Computed values

We ran r2SCAN+rVV10 on the 180° domain boundary on (11-20) in wurtzite ZnSe (armchair inversion domain boundary) (remark: not checked against measurements; small changes of the gap are unreliable) and found that its calculated band gap (of a single domain, on the supercell's k-mesh) is 1.94 eV, its calculated band gap (with the walls, on the supercell's k-mesh) is 1.98 eV, its valence band edge relative to a single domain's is 0.00 eV and its conduction band edge relative to a single domain's is 0.04 eV.
We ran r²SCAN on a Ga atom (bonded to 4 O; 2.95 Å from the defect) at interstitial H (charge +1; as a hydroxyl; nearest metals Ga at 2.5 Å, In at 2.7 Å, Zn at 2.7 Å, In at 2.9 Å and Ga at 2.9 Å) in a-In–Ga–Zn–O with cation ratio In:Ga:Zn = 1:2:1 (remark: not checked against measurements; a learned potential made the glass; without the cell's charged background, about 0.2 eV higher per unit of positive charge; with the core hole its sign may differ) and found that its initial-state Ga 1s binding-energy shift (relative to its element's mean in the defect-free film) is 0.26 eV and its initial-state Ga 1s binding-energy shift (relative to the same atom without the defect) is -0.02 eV.
When gaseous Sn(allyl) (name: (allyl)tin) is calculated with ωB97M-V//ωB97X-D3(BJ), the change in the cation's energy on relaxing from the neutral's geometry is -0.06 eV and the change in the anion's energy on relaxing from the neutral's geometry (the anion is rearranged) is -0.33 eV.
When the gas-phase dissociative ionization e⁻ + GeMe2I → GeMe2 + I⁺ + 2 e⁻ is calculated with CCSD(T)//ωB97X-D3(BJ) (remark: not checked against measurements; a structure keeps a stray imaginary mode), the thermochemical threshold energy at 0 K is 12.09 eV.
When an O atom (bonded to 2 In and 1 Ga; 3.71 Å from the defect) at an O vacancy (charge 0; the missing O was bonded to 2 In and 1 Ga; nearest metals In at 2.2 Å, In at 2.3 Å, Ga at 2.9 Å, In at 3.0 Å and Zn at 3.4 Å) in a-In–Ga–Zn–O with cation ratio In:Ga:Zn = 2:3:1 is calculated with HSE06 on r2SCAN geometries (remark: such values missed their lab check; a learned potential made the glass; it may ionize in a larger cell), the quadrupole coupling C_Q of ¹⁷O is 4.36 MHz.
We ran HSE06 (partly with r2SCAN force constants) + T-matrix and Boltzmann transport on H at an interstitial site (H_i) in gallium(III) phosphide (GaP) (charge state +1, free-carrier scattering neglected, defect concentration 1 × 10²⁰ cm⁻³) (remark: the same calculation in r2SCAN missed its lab check on dopants that give free carriers; the defect's scattering is probably a little low; rough, as an atom is too loosely held to be harmonic) and found that its mean phonon-defect scattering rate (0.5 THz) is 0.056 ns⁻¹, its mean phonon-defect scattering rate (1 THz) is 1.4 ns⁻¹, its mean phonon-defect scattering rate (1.5 THz) is 19 ns⁻¹, its mean phonon-defect scattering rate (2 THz) is 160 ns⁻¹ and its mean phonon-defect scattering rate (3 THz) is 48 ns⁻¹.
When Sn on Hf's site next to a vacancy of O in monoclinic HfO2 (P21/c) (on the O site with 3 Hf neighbours at a mean 2.08 Å, net spin 0 μB at charge 0 and 1 μB at charge -1) is calculated with HSE (remark: the host also self-traps holes; such values missed their lab check), the emission width at 0 K (hole capture at charge -1) is 0.44 eV.
We ran optB88-vdW//rev-vdW-DF2 on the reaction Ru(acac)2* + H* → Ru(acac)* + Hacac* on Ru/Si-terminated CsCl-type RuSi(110) (Hacac: acetylacetone (enol), acac: acetylacetonate) (remark: the same calculation in rev-vdW-DF2 missed its lab check; the surface itself rearranges; the barrier may be too low, as DFT didn't follow the whole path; DFT didn't follow the whole path) and found that its activation barrier from the separately adsorbed reactants is 1.20 eV.
We ran r²SCAN on migration of the S interstitial in titanium aluminide (TiAl) (#123) (highest-lying saddle configuration for diffusion in 3D, sulfur neighboured by 3 Al and 3 Ti, host aluminum dislodged from lattice sites) (remark: run without spin, though r2SCAN would give the crystal moments) and found that its shortest S-Al distance is 2.08 Å, its shortest S-Ti distance is 2.14 Å, its distance of S from the nearest ideal Al site (a vacated one) is 1.35 Å and its length of S's hop is 2.31 Å.
When the Σ19 (331)[1-10] symmetric tilt grain boundary in fcc Au is calculated with GGA-PBEsol (remark: the same calculation in r2SCAN missed its lab check), the grain boundary energy is 0.448 J/m².
We ran rev-vdW-DF2 on the reaction Ru(Me-amd)(CO)* → Ru(CO)* + Me-amd* on Ru(0001) precovered with 9.8 O per nm² (1.02 nm² cell, Me-amd: N,N'-dimethylacetamidinate) (remark: this method missed its lab check on clean surfaces' barriers; DFT didn't follow the whole path) and found that its activation barrier from the adsorbed reactant is 1.11 eV and its reverse activation barrier from the separately adsorbed products is 1.06 eV.
We ran HSE06-D3(BJ)//r2SCAN+rVV10 on the reaction CH3* → CH3(g) (desorption of a radical) at a surface C atom on otherwise H-passivated C(111) diamond surface (with an H-terminated C neighbour, 0.88 nm² supercell) (remark: not checked against measurements) and found that its desorption energy is 3.68 eV.
When the reaction SiHCl3* → SiCl3* + H* on Si-terminated TiSi(210) (axes b < c < a) is calculated with harmonic transition-state theory on optB88-vdW//rev-vdW-DF2 (remark: the same calculation in rev-vdW-DF2 missed its lab check on barriers), the log10 of the forward rate constant in s⁻¹ (200 °C) is 12.9, the log10 of the forward rate constant in s⁻¹ (300 °C) is 12.9, the log10 of the forward rate constant in s⁻¹ (400 °C) is 12.9, the log10 of the backward rate constant in s⁻¹ (300 °C, per site at unit coverages) is 9.1 and the log10 of the reaction probability per collision from the gas (300 °C) is 0.0.
We ran r2SCAN on r2SCAN+rVV10 geometries on a Cl atom (in Cl2Ga; bonded to Ga) of reacted GaCl3 (split into Cl2Ga (on Ir) and Cl (on Ir)) on bare Ir(111) (coverage 0.98 per nm²) (remark: other products may be lower) and found that its Bader charge of Cl (ground state) is -0.54 e, its Bader charge of Cl (with the core hole, counting its charge) is 0.07 e and its adsorbate's gain of Bader electrons with the core hole (which overstates the charge transfer) is 0.71.
When an In atom (bonded to 4 O at 2.11 to 2.36 Å and 1 P at 2.61 Å; 0.1 Å into the amorphous HfO2 from the interface) in a stack of HfO2 on indium-terminated (001) InP is calculated with HSE06 ΔSCF (remark: atoms' shifts narrowly missed their lab check; one small model of the interface; includes this model's interface dipole), the core-level In 3d binding-energy shift (relative to the mean line inside the InP) is -0.05 eV.
When FE o-phase ZrO2 (Pca2_1) containing substitutional La (12.5% of cations, filling adjacent bc cation planes in turn) and compensating O vacancies (3.12% of O sites) (Zr28La4O62 supercell, zero stress) is calculated with r²SCAN (remark: a more distorted form of the stress-free polar phase is lower), the mean static permittivity (at fixed strain) is 31.8, the static permittivity along the long axis a (at fixed strain) is 23.9, the static permittivity along b (at fixed strain) is 33.6 and the static permittivity along the polar axis c (at fixed strain) is 37.9.
We ran HSE on Fe on Si's site in 3C-SiC (F-43m) (in its lowest form at each charge) (remark: not checked against measurements) and found that its transition level above the valence band top at a hydrostatic volume change of -1.5% (0/-1) is 1.019 eV, its transition level above the valence band top at a hydrostatic volume change of +1.5% (0/-1) is 0.958 eV, its transition level above the valence band top at -2% biaxial strain in the (001) plane in the most favourable orientation (0/-1) is 1.055 eV, its transition level above the valence band top at +2% biaxial strain in the (001) plane in the most favourable orientation (0/-1) is 0.927 eV and its transition level above the valence band top at +1% strain under uniaxial stress along [110] in the most favourable orientation (0/-1) is 0.966 eV.
When a surface Si atom (bonded to 2 Si and 4 Ti, and to S of the adsorbate; 0.2 Å above the adsorbate-free surface's top heavy atom) beside reacted SF6 (split into F3S (on Si) and 3 × F (on Ti)) on bare C54-phase TiSi2(001) (adsorbate coverage of 0.64 per nm²) is calculated with r2SCAN ΔSCF on r2SCAN+rVV10 geometries (remark: its lab check passed, but had no case like this; the thin slab distorts; the surface is metastable, as it has a lower form; other products may be lower), the core-level Si 2p3/2 binding energy (from the Fermi level, calibrated to one measured line) is 99.19 eV, the core-level Si 2p3/2 binding-energy shift (relative to the substrate's own line) is 0.21 eV, the initial-state part of the Si 2p3/2 shift (relative to the substrate's own line) is 0.27 eV and the final-state (screening) part of the Si 2p3/2 shift (relative to the substrate's own line) is -0.06 eV.
When the reaction O-H* + SiH3Me → O-SiH2Me* + H2 (SiH3Me = methylsilane) on a-Al2O3 slab with 7.2 surface OH per nm² (surface cell area 1.11 nm²) is calculated with optB88-vdW//r2SCAN+rVV10 (remark: not checked against measurements; one patch of a glass that a learned potential made; the slab has a lower form), the reaction energy (from the separated reactants to the separated products, with the surface annealed) is -0.85 eV.
When a C atom (bonded to H, 2 C and Mg; one of 7 alike) of intact adsorbed MgCp2 on (2×1)-reconstructed Si(100) surface with one Si–NH2 and one Si–H per dimer, all Si–NH2 on the same side of the row (adsorbate coverage of 0.85 per nm²) is calculated with r2SCAN on r2SCAN+rVV10 geometries (remark: partly dissociated, with a bond stretched by over 18%), the Bader charge of C (ground state) is -0.15 e, the Bader charge of C (with the core hole, counting its charge) is -1.28 e, the adsorbate's gain of Bader electrons with the core hole (which overstates the charge transfer) is 0.10 and the range of the initial-state C 1s shifts over the like atoms (highest less lowest) is 0.30 eV.
When a two-atom system of uncharged Zn and W in free space (putative electronic ground state) is calculated with scalar-relativistic r2SCAN, the highest occupied orbital energy (0.35 Å apart) is -5.64 eV, the highest occupied orbital energy (0.4 Å apart) is -6.56 eV, the highest occupied orbital energy (0.45 Å apart) is -5.87 eV, the highest occupied orbital energy (0.5 Å apart) is -5.22 eV, the highest occupied orbital energy (0.6 Å apart) is -4.17 eV and the highest occupied orbital energy (0.7 Å apart) is -4.86 eV.
We ran HSE on Ba on Sn's site in rutile SnO2 (P42/mnm) and found that its distance from the Ba atom to its nearest neighbour, O (charge -2) is 2.37 Å and its displacement of the Ba atom from the lattice site (charge -2) is 0.39 Å.
We ran rev-vdW-DF2 with HSE06 band edges on substitutional Ge on the Mo site (GeMo) in 2H-molybdenum diselenide (#194) (atoms exchanged with reservoirs of the pure elements) (remark: not checked against measurements) and found that its formation energy with Fermi level in mid gap is 3.96 eV and its most stable charge with Fermi level in mid gap is -1 e.
We ran optB86b-vdW on r2SCAN geometries on Al diffusion by exchange with a vacancy in nickel monosilicide (NiSi) (#62) (replacing silicon, paired with a silicon vacancy, b the shortest and c the longest axis) (remark: not checked against measurements) and found that its solute-vacancy binding energy (positive if they attract) is -0.05 eV.